Ge1 O6 Si2 in #21 (+0.8% biaxial strain in the (010) plane) was studied in HSE06@PBE, where its theoretical VBM–CBM gap equals 6.3 eV.
Cr2 F2 Ge1 O4 in #62 was studied in HSEsol (remark: not the ground state), where its theoretical VBM–CBM gap equals 4.2 eV.
Within PBEsol, Cl4 Li2 Ni1 in #65 is found to have a theoretical VBM–CBM gap of 1.0 eV.
Within PBE, Sn3PtS8 in R-3m (+1.6% biaxial strain in the (0001) plane) is found to have a theoretical VBM–CBM gap of 1.0 eV.